PET-OMAD-S (machine-learned potential) run on CaSn3Se4 in Pm-3m finished: bulk elastic modulus = 54 GPa
SevenNet-0 (machine-learned potential) run on Au2HgGeTe4 in I-42m finished: bulk elastic modulus = 45 GPa
PBEsol run on MgZr4Cu in P4/mmm finished: bulk elastic modulus = 83 GPa
HSE06 run on Ti4Zn in I4/mmm (remark: doubtful: it relaxed to a cell whose proportions differ from the given one's by over 8%) finished: bulk elastic modulus = 122 GPa
PBEsol run on HfRuIrGa in F-43m finished: bulk elastic modulus = 236 GPa
PBEsol run on Mo4Rh in R-3m finished: bulk elastic modulus = 272 GPa
PBEsol run on Cd4ZnSeTe4 in R3m finished: bulk elastic modulus = 44 GPa
r2SCAN run on Al3As2N in Cmc2_1 finished: bulk elastic modulus = 107 GPa
PBEsol run on BaCu4P2 in Cmmm finished: bulk elastic modulus = 80 GPa
PET-OMat-S (machine-learned potential) run on BaSrZnSi in R3m finished: bulk elastic modulus = 28 GPa
PET-OMAD-S (machine-learned potential) run on W3P2N in R32 finished: bulk elastic modulus = 273 GPa
PET-OMat-S (machine-learned potential) run on Ni2AgSn in P63/mmc finished: bulk elastic modulus = 118 GPa
PET-OMAD-S (machine-learned potential) run on MoWRh6 in P-6m2 finished: bulk elastic modulus = 286 GPa
MACE-MPA-0 (machine-learned potential) run on LiSr2AgAs2 in P-6m2 finished: bulk elastic modulus = 47 GPa
SevenNet-l3i5 (machine-learned potential) run on LuAgO in P4/nmm finished: bulk elastic modulus = 84 GPa
rigid-ion Morse (force field) run on ZrGe2O6 in Cm (remark: doubtful) finished: bulk elastic modulus = 222 GPa
PBEsol run on Ba3WO6 in C2/m finished: bulk elastic modulus = 100 GPa
PBEsol run on CaRhSi in P4/nmm finished: bulk elastic modulus = 77 GPa
PBEsol run on Mg2ZrTiO6 in C2/m finished: bulk elastic modulus = 192 GPa
SevenNet-l3i5 (machine-learned potential) run on NaInAs2O7 in C2 finished: bulk elastic modulus = 85 GPa
r2SCAN run on KTaO3 in R-3 finished: bulk elastic modulus = 84 GPa; vs observed: KTaO3 (Pm-3m): bulk modulus 230 GPa
rVV10 run on Sn2ZrSiO6 in R3 finished: bulk elastic modulus = 46 GPa
PBEsol run on B3N2P in I-4m2 finished: bulk elastic modulus = 275 GPa
HISS run on RuPtGaAl in F-43m finished: bulk elastic modulus = 236 GPa